With r2SCAN+rVV10//rev-vdW-DF2, we obtain for SiH₃OH(ads) → SiH₃(ads) + OH(ads) on Ru(0001) (remark: the same calculation in rev-vdW-DF2 missed its lab check; it probably has a faster way to split; only an estimate, as no saddle converged; a reactant or product has no intact minimum) an apparent activation barrier, referenced to the gas-phase reactant of -2.17 eV.